First-principles data

[r2SCAN+rVV10] orthorhombic InK3Cl4 (space group Cmmm, no. 65): number of electrons in occupied 3p states per K atom = 6.0, centroid of the occupied K 3p PDOS (E_VBM = 0) = -12.55 eV, number of electrons in occupied 5s states per In atom = 1.9, centroid of the occupied In 5s PDOS (E_VBM = 0) = -1.95 eV, number of electrons in occupied 5p states per In atom = 0.8, number of electrons in occupied 3p states per Cl atom = 5.7
[DFT-r2SCAN] rhombohedral Al2Zn15Ba2 (space group R-3m, no. 166): number of electrons in occupied 5p states per Ba atom = 6.0, barycentre of the filled part of the Ba 5p band referenced to the Fermi energy = -13.18 eV, number of electrons in occupied 3d states per Zn atom = 10, barycentre of the filled part of the Zn 3d band referenced to the Fermi energy = -7.63 eV, number of electrons in occupied 3p states per Al atom = 3.3, barycentre of the filled part of the Al 3p band referenced to the Fermi energy = -3.65 eV
[r2SCAN+rVV10] rock-salt RbBr (space group Fm-3m): number of electrons in occupied 4p states per Rb atom = 6.0, centroid of the occupied Rb 4p PDOS (E_VBM = 0) = -8.69 eV, number of electrons in occupied 4p states per Br atom = 5.8, centroid of the occupied Br 4p PDOS (E_VBM = 0) = -0.37 eV
[r2SCAN+rVV10] C6H6ClN3O2 (space group Pc): number of electrons in occupied 2p states per C atom = 2.4, centroid of the occupied C 2p PDOS (E_VBM = 0) = -5.59 eV, number of electrons in occupied 1s states per H atom = 0.6, centroid of the occupied H 1s PDOS (E_VBM = 0) = -5.94 eV, number of electrons in occupied 2p states per O atom = 4.4, centroid of the occupied O 2p PDOS (E_VBM = 0) = -3.80 eV
[DFT-r2SCAN] tetragonal Ti2SrBaOSe2F2 (space group I4mm, no. 107): number of electrons in occupied 4p states per Se atom = 5.0, barycentre of the filled part of the Se 4p band referenced to the Fermi energy = -4.79 eV, number of electrons in occupied 2p states per F atom = 5.7, barycentre of the filled part of the F 2p band referenced to the Fermi energy = -7.49 eV
[DFT-r2SCAN] hexagonal Ga3Zn3Pd2Ir (space group P-62m, no. 189): number of electrons in occupied 4s states per Ga atom = 1.3, barycentre of the filled part of the Ga 4s band referenced to the Fermi energy = -6.91 eV, number of electrons in occupied 4p states per Ga atom = 2.5, barycentre of the filled part of the Ga 4p band referenced to the Fermi energy = -4.07 eV
[DFT-r2SCAN] trigonal Sc9C2Bi3 (space group P-3m1, no. 164): number of electrons in occupied 3d states per Sc atom = 1.9, barycentre of the filled part of the Sc 3d band referenced to the Fermi energy = -2.04 eV, number of electrons in occupied 2p states per C atom = 3.5, barycentre of the filled part of the C 2p band referenced to the Fermi energy = -3.10 eV, number of electrons in occupied 6s states per Bi atom = 1.6, barycentre of the filled part of the Bi 6s band referenced to the Fermi energy = -12.06 eV
[DFT-r2SCAN] KMgBO3 (space group P213): number of electrons in occupied 3p states per K atom = 6.0, centroid of the occupied K 3p PDOS (E_VBM = 0) = -11.33 eV, number of electrons in occupied 2p states per B atom = 1.1, centroid of the occupied B 2p PDOS (E_VBM = 0) = -3.66 eV, number of electrons in occupied 2p states per O atom = 5.2, centroid of the occupied O 2p PDOS (E_VBM = 0) = -2.05 eV
[DFT-r2SCAN] Zn3Ga (space group I4/mmm): number of electrons in occupied 3d states per Zn atom = 10, barycentre of the filled part of the Zn 3d band referenced to the Fermi energy = -7.88 eV, number of electrons in occupied 4s states per Ga atom = 1.7, barycentre of the filled part of the Ga 4s band referenced to the Fermi energy = -6.60 eV, number of electrons in occupied 4p states per Ga atom = 3.3, barycentre of the filled part of the Ga 4p band referenced to the Fermi energy = -4.08 eV
[r2SCAN+rVV10] C4H12GaNO (space group P21/c): number of electrons in occupied 4p states per Ga atom = 1.1, centroid of the occupied Ga 4p PDOS (E_VBM = 0) = -3.46 eV, number of electrons in occupied 2p states per C atom = 3.4, centroid of the occupied C 2p PDOS (E_VBM = 0) = -4.30 eV, number of electrons in occupied 2p states per O atom = 4.6, centroid of the occupied O 2p PDOS (E_VBM = 0) = -2.64 eV
[r2SCAN+rVV10] RbAg2CuTe2 (space group C2/m): number of electrons in occupied 4p states per Rb atom = 6.0, centroid of the occupied Rb 4p PDOS (E_VBM = 0) = -12.05 eV, number of electrons in occupied 4d states per Ag atom = 9.9, centroid of the occupied Ag 4d PDOS (E_VBM = 0) = -4.68 eV, number of electrons in occupied 3d states per Cu atom = 9.8, centroid of the occupied Cu 3d PDOS (E_VBM = 0) = -2.47 eV
[r2SCAN+rVV10] monoclinic GaAgBa2S4 (space group P2_1/c, no. 14): number of electrons in occupied 4d states per Ag atom = 9.8, centroid of the occupied Ag 4d PDOS (E_VBM = 0) = -3.19 eV, number of electrons in occupied 5p states per Ba atom = 6.0, centroid of the occupied Ba 5p PDOS (E_VBM = 0) = -12.12 eV, number of electrons in occupied 4s states per Ga atom = 1.0, centroid of the occupied Ga 4s PDOS (E_VBM = 0) = -7.83 eV